Simulation summary

crystal & case & theory & remark & result \\
\hline
interstitial H near the SiO₂/Si(110) interface & 7.7 Å into Si from interface 1, 2 Si bonds at q = +1, 1 Si bonds at q = -1 & HSE06 & one site in one model; this method missed its lab check; includes rebonding & mass-weighted displacement ΔQ between the charge states (+1/-1) 4.8 amu^½ Å \\
argutite (germanium oxide) & substitutional fluorine on the oxygen site complexed with a germanium monovacancy (F_O–V_Ge), charge -2, spin 1/2, about Cs symmetry, nucleus: F with 2 Ge at 1.90 to 1.91 Å, part of the defect, 3.97 Å from the atom with the most spin & r²SCAN on HSE06 geometries & in a test radical the isotropic part was over 25% off the all-electron value & isotropic ¹⁹F hyperfine coupling a -0.66 MHz; axial ¹⁹F hyperfine coupling b (A∥ = a + 2b) 0.95 MHz \\